compound  system  method  Bader charge of Ge (ground state) [e]  change in the Bader charge of Ge (from the perfect crystal) [e]
diamond-cubic germanium  S–F complex (S_Ge–F_i), at the measured lattice, charge -1, atom: Ge with 1 F at 1.85 Å and 3 Ge at 2.42 to 2.47 Å, 1.8 Å from the defect  r²SCAN  0.53  0.53